Computed values

r2SCAN + Boltzmann transport with a constant mean free path run on AlTa₂C MAX phase (P6₃/mmc), r2SCAN structure (remark: this method missed its lab check; so anisotropic that a polycrystal's value can lie far from the mean) finished: n_H(295 K) from the magnitude of the mean Hall coefficient = 2.04 ×10²² cm⁻³, 295 K Hall mobility per nm of MFP = 2.22 cm² V⁻¹ s⁻¹
r2SCAN+SOC + Boltzmann transport with a constant mean free path run on Ni₅Ge₃ (C2/c), r2SCAN structure, axes c < b < a (remark: the same calculation in r2SCAN missed its lab check) finished: n_H(295 K) from the magnitude of the mean Hall coefficient = 10.8 ×10²² cm⁻³, 295 K Hall mobility per nm of MFP = 0.411 cm² V⁻¹ s⁻¹
PBEsol + Boltzmann transport with a constant mean free path run on ZrIr3B4 (P63/m), r2SCAN structure (remark: the same calculation in r2SCAN missed its lab check; so anisotropic that a polycrystal's value can lie far from the mean) finished: n_H(295 K) from the magnitude of the mean Hall coefficient = 5.15 ×10²² cm⁻³, 295 K Hall mobility per nm of MFP = 0.634 cm² V⁻¹ s⁻¹
HSE06 + Boltzmann transport with a constant mean free path run on B2 AgY, r2SCAN structure (remark: the same calculation in r2SCAN missed its lab check) finished: n_H(295 K) from the magnitude of the mean Hall coefficient = 6.13 ×10²² cm⁻³, 295 K Hall mobility per nm of MFP = 0.813 cm² V⁻¹ s⁻¹
PBEsol + Boltzmann transport with a constant mean free path run on NbNiP2 (Pnma), r2SCAN structure, axes b < a < c (remark: the same calculation in r2SCAN missed its lab check) finished: n_H(295 K) from the magnitude of the mean Hall coefficient = 1.53 ×10²² cm⁻³, 295 K Hall mobility per nm of MFP = 1.62 cm² V⁻¹ s⁻¹
HSE06 + Boltzmann transport with a constant mean free path run on Rh₃Te₈ (R3̄), r2SCAN structure (remark: the same calculation in r2SCAN missed its lab check; without dispersion, so weakly bound layers or chains may lie too far apart; so anisotropic that a polycrystal's value can lie far from the mean) finished: n_H(295 K) from the magnitude of the mean Hall coefficient = 0.392 ×10²² cm⁻³, 295 K Hall mobility per nm of MFP = 3.99 cm² V⁻¹ s⁻¹
LAK + Boltzmann transport with a constant mean free path run on AgYSi (P6̄2m), r2SCAN structure (remark: the same calculation in r2SCAN missed its lab check; so anisotropic that a polycrystal's value can lie far from the mean) finished: n_H(295 K) from the magnitude of the mean Hall coefficient = 0.724 ×10²² cm⁻³, 295 K Hall mobility per nm of MFP = 0.815 cm² V⁻¹ s⁻¹
LAK + Boltzmann transport with a constant mean free path run on La₄C₅Cl₂ (C2/m), r2SCAN structure, axes b < c < a (remark: the same calculation in r2SCAN missed its lab check) finished: n_H(295 K) from the magnitude of the mean Hall coefficient = 1.46 ×10²² cm⁻³, 295 K Hall mobility per nm of MFP = 1.50 cm² V⁻¹ s⁻¹
LAK + Boltzmann transport with a constant mean free path run on Sn₅Ir₆B₂ (P6̄2m), r2SCAN structure (remark: the same calculation in r2SCAN missed its lab check) finished: n_H(295 K) from the magnitude of the mean Hall coefficient = 3.07 ×10²² cm⁻³, 295 K Hall mobility per nm of MFP = 0.694 cm² V⁻¹ s⁻¹
r2SCAN + Boltzmann transport with a constant mean free path run on Hf2Ag (I4/mmm), r2SCAN structure (remark: this method missed its lab check) finished: n_H(295 K) from the magnitude of the mean Hall coefficient = 1.35 ×10²² cm⁻³, 295 K Hall mobility per nm of MFP = 2.22 cm² V⁻¹ s⁻¹
LAK + Boltzmann transport with a constant mean free path run on CdPd₅P (P4/mmm), r2SCAN structure (remark: the same calculation in r2SCAN missed its lab check; the mean Hall coefficient's sign depends on the scattering that is assumed) finished: n_H(295 K) from the magnitude of the mean Hall coefficient = 2.65 ×10²² cm⁻³, 295 K Hall mobility per nm of MFP = 1.47 cm² V⁻¹ s⁻¹
LAK + Boltzmann transport with a constant mean free path run on KAu4Sn6 (Fddd), r2SCAN structure, axes a < b < c (remark: the same calculation in r2SCAN missed its lab check; so anisotropic that a polycrystal's value can lie far from the mean) finished: n_H(295 K) from the magnitude of the mean Hall coefficient = 0.687 ×10²² cm⁻³, 295 K Hall mobility per nm of MFP = 3.43 cm² V⁻¹ s⁻¹